calcium manganese oxide Ca₄MnO₆ in R-3c, element: Ca
functional: harmonic phonons (r²SCAN, with PBE+U's Born charges)
RMS displacement of Ca along one axis at 0 K (r2SCAN): 0.0462 Å
RMS displacement of Ca along one axis at 298 K (r2SCAN): 0.077 Å